Calculated properties

Formula  Space group  System  Theory  Remark  Result
Nb4N3  I4/mmm  dissolved Y, rich limits set by the pure elements or spontaneous vacancies, ignoring other compounds  DFT (r2SCAN)  this method missed its lab check  equilibrium Ea for Nb-vacancy-assisted diffusion from the ground-state site, Nb-rich 5.46 eV; equilibrium activation energy Q for diffusion via Nb vacancies in the N-rich limit, measured from its lowest-energy site 3.83 eV
exit-channel complex of the gas-phase Si(CH₃)(OCH₃)₃ + Al(CH₃)₃ → Si(CH₃)₂(OCH₃)₂ + Al(CH₃O)(CH₃)₂ ligand exchange  -  singlet spin state  PBE0-D3(BJ)//ωB97X-D3(BJ)  not checked against measurements  enthalpy change from the free reactants at 298 K -117.3 kJ/mol
decomposition of adsorbed Si₃H₈ to adsorbed SiH₃SiHSiH₃ and adsorbed H on silicon-terminated tetragonal WSi₂(112) with 14.5 extra silicon atoms preadsorbed per square nanometer  -  lateral cell area: 1.24 nm²  r2SCAN+rVV10//rev-vdW-DF2  the same calculation in rev-vdW-DF2 missed its lab check on clean surfaces' barriers; the surface itself rearranges; the layer rearranges into a lower form than its reference; an adsorbed state may be short-lived; the search may have missed a lower arrangement of the layer  Ea from the adsorbed reactant 0.41 eV
the reaction Me-amd* → CH3NC(CH3)NCH2* + H* on Al-terminated NiAl(100)  -  Me-amd: N,N'-dimethylacetamidinate  RPBE//rev-vdW-DF2  not checked against measurements  ΔEr (each adsorbed species calculated separately) -0.39 eV
hexagonal La₂O₃  P3̄m1, no. 164  Ti substitutional on La, net magnetization 1 μB (q = 0), 0 μB (q = -1), metastable geometry for q = -1  hybrid DFT (HSE06)  a lower electronic state was found; from an extrapolated curve; such barriers missed their lab check, and real ones can be far lower  electron capture barrier Eb (classical, CCD, initial charge state q = 0) 0.13 eV; nonradiative electron capture barrier in the Marcus approximation, charge state 0 before capture 0.14 eV
O vacancy with added H near the interface of amorphous Al₂O₃ on β-Ga₂O₃(2̄01)  -  6.0 Å deep, β-Ga₂O₃ side of interface 1  hybrid DFT (HSE06)  one site in one model; the passivant doesn't stay bonded at the defect; its depth differs with its charge; this method missed its lab check  (+3/+1) charge transition level above the VBM of β-Ga₂O₃ 2.51 eV
HfAu₃  Pmmn, no. 59  cell chosen so that a < b  r2SCAN with spin–orbit coupling  not checked against measurements  e-ph coupling constant 0.406; transport e-ph coupling strength in the a direction, λtr,a 0.405; electron–phonon transport coupling parameter λtr for current along b 0.452; λtr along the c axis 0.434; ω_log 8.83 meV
monolayer of GaSe atop a polar In₂Te₃ monolayer isostructural with α-In₂Se₃  -  (2×2)/(√3×√3)R30° supercell, polar layer strained to match, polarization pointing toward GaSe on its tetrahedral side  optB86b-vdW  not checked against measurements  lowest conduction-band energy of GaSe referred to the vacuum on the polar-layer side of the heterostructure -4.664 eV
hexagonal GaN  -  Cd substitutional on Ga paired with a Mg substitutional on Ga, net magnetization 2 μB (q = 0), 1 μB (q = -1)  hybrid DFT (HSE06)  -  offset ΔQ of the potential energy curve minima for charge states 0 and -1 1.24 amu^½ Å; maximum atomic displacement between charge states 0 and -1 0.06 Å
Si-I  -  Pt substitutional paired with interstitial Na, ground-state configuration in each charge state  DD-r2SCAN  the spin is unsure  lowest eigenvalue of the elastic dipole tensor in charge state 0 (positive for lattice expansion) 1.2 eV; P2 (q = 0), elastic dipole tensor eigenvalue with P1 ≤ P2 ≤ P3 (positive for expansion) 8.1 eV; maximum eigenvalue of the elastic dipole tensor Pij for q = 0 (positive = expansive) 14.5 eV
aqueous-phase Si–O bond scission by H₃PO₄ + H₃O⁺ in the SiO₂ model cluster Si(OH)₂F-OSi(OH)₃  -  associative route in 1 M pre-associated etchant with 3 extra explicit solvent waters  PBE0-D3(BJ)/SMD//B3LYP-D4  this method missed its lab check  Gibbs free energy of the reactant complex relative to the separated reactants at 25 °C 1.4 kJ/mol; Gibbs free energy of the first transition state (Si-O bond formation) relative to the separated reactants at 25 °C 49.1 kJ/mol; ΔG of the first intermediate (adduct) vs. separated reactants at 25 °C 32.7 kJ/mol; Gibbs free energy of the second transition state (H transfer) relative to the separated reactants at 25 °C 59.2 kJ/mol; relative Gibbs energy of the adduct INT2 (25 °C, separated reactants as zero) 54.4 kJ/mol; Gibbs free energy change from the isolated reactants to transition state 3 (silicon–oxygen bond scission) at 25 °C 55.2 kJ/mol
Si vacancy containing 4 H atoms close to the interface between Si₃N₄ and the underlying Si(001)  -  3.8 Å from interface 1 on the Si side  hybrid DFT (HSE06)  one site in one model; a metastable level; this method missed its lab check  +2/+1 CTL with respect to the VBM of Si 0.00 eV